Simulation summary

HfSnS$_{4}$ (Imma, no. 74) by PBEsol => lowest optical phonon at the zone centre (negative if imaginary) 23.48 cm⁻¹
LiCNi$_{3}$ (Pm-3m, no. 221) by PET-OMat-S (machine-learned potential) => lowest optical phonon at the zone centre (negative if imaginary) 135.3 cm⁻¹